Simulation summary

MnZnGa4O8 (F-43m), -1% biaxial strain in the (111) plane by MACE-MPA-0 (machine-learned potential) → strain energy 2.155 meV per atom, mean in-plane stress (negative in compression) -3.156 GPa
CrLiRb₂I₆ (P3̄m1), -1.5% (0001) biaxial strain by MACE-MPA-0 (machine-learned potential) → strain energy 1.351 meV per atom, mean in-plane stress (negative in compression) -0.374 GPa
Ca2Ti2SnO8 (C2/m), -3% uniaxial strain along [001] by r²SCAN+D3(BJ)-ATM → strain energy 7.105 meV per atom, axial stress under uniaxial loading (tensile positive) -5.788 GPa
ordered ZnSi₀.₂₅Ge₀.₇₅O₃ (Cm), +3% (010) biaxial strain, out-of-plane dimension fixed by DFT (PBEsol) → strain energy 5.887 meV per atom, mean in-plane stress (negative in compression) 2.309 GPa
BiO₂ (C2/c), +1% (001) biaxial strain by PET-MAD-S 1.6 (machine-learned potential) → strain energy 1.389 meV per atom, mean in-plane stress (negative in compression) 1.584 GPa
Ag₄Au₃ (Immm), uniaxial strain ε = +2.25% along [100] by SevenNet-l3i5 (machine-learned potential) → strain energy 1.551 meV per atom, axial stress under uniaxial loading (tensile positive) 1.126 GPa
ordered Sr₂Mg₀.₅Zn₀.₅Sb₂ (Cm), +1.5% (001) biaxial strain by PET-OMAD-S (machine-learned potential) → strain energy 2.616 meV per atom, mean in-plane stress (negative in compression) 0.886 GPa
UK₂O₄ (I4/mmm), +3% (100) biaxial strain by r2SCAN meta-GGA → strain energy 13.60 meV per atom, mean in-plane stress (negative in compression) 3.729 GPa
Cu₆SrF₈ (R3̄), +2.25% (0001) biaxial strain by DFT (PBEsol) → strain energy 2.113 meV per atom, mean in-plane stress (negative in compression) 1.495 GPa
VKCl₆ (F4̄3m), uniaxial strain ε = +2% along [111] by DFT (PBEsol) → strain energy 0.242 meV per atom, axial stress under uniaxial loading (tensile positive) 0.219 GPa
Co₅Ti (F4̄3m), +1.5% (001) biaxial strain by EAM (force field) → strain energy 3.489 meV per atom, mean in-plane stress (negative in compression) 2.925 GPa
CH₇N₇O₄ (Pc), +3.6% (001) biaxial strain, out-of-plane dimension fixed by rVV10 → strain energy 2.608 meV per atom, mean in-plane stress (negative in compression) 1.129 GPa